First-principles data

compound & case & method & remark & result \\
\hline
gas-phase negative ion formation via e⁻ + ZrHCl → ZrCl + H⁻ & - & B2GP-PLYP-D3(BJ)//ωB97X-D3(BJ) & not checked against measurements; a ground state's spin is unsure & reaction threshold energy from thermochemistry at 0 K 2.57 eV \\
a shorted capacitor of tetragonal (P4mm) BaTiO3 (001) between Pt(001) electrodes & 9 cation planes thick, ending in TiO2, fcc Pt strained to fit the film, abrupt single-domain model, polarity named as it started & r²SCAN+rVV10 & the same calculation in HSE06 missed its lab check; the film is so thin that its interfaces distort its middle; the film lost most of its polarization as it relaxed; carriers spilled into the film in r2SCAN+rVV10, so barriers and fields reflect a pinned band edge, not the interface & Schottky barrier for electrons Φ$_{Bn}$ (P away from the contact) 0.00 eV; n-type SBH (polarization into the interface) -0.06 eV; Φ$_p$ (P pointing away from the interface) 2.18 eV; depth of the valence-band maximum below the electrode Fermi level (P toward the interface) 2.23 eV \\